Simulation summary

[r2SCAN+D3(BJ)] Mg2GeO4 in Imma, +2% uniaxial strain along [001]: strain energy = 2.433 meV atom⁻¹, longitudinal stress in uniaxial tension (+) or compression (−) = 3.813 GPa
[DFT (PBEsol)] NbPdGe in #186: bulk elastic modulus = 180 GPa